DFT results

## aqueous [TiO(C2H6O2)(H2O)3]²⁺, octahedral, singlet, ligand bound by 2 alcohol OH, protonated at coordinated alcohol O ×2; ligand, in any protonation state: ethylene glycol
B3LYP-D4/C-PCM with 12 explicit outer waters results
mean Ti–OH bond length (ligand alcohol OH): 2.312 Å
average Ti–O(oxo) bond length: 1.627 Å
average titanium–water bond length: 2.053 Å
total number of HBs donated to the outer solvating waters: 8
number of hydrogen bonds donated to the solute by outer-shell water molecules: 2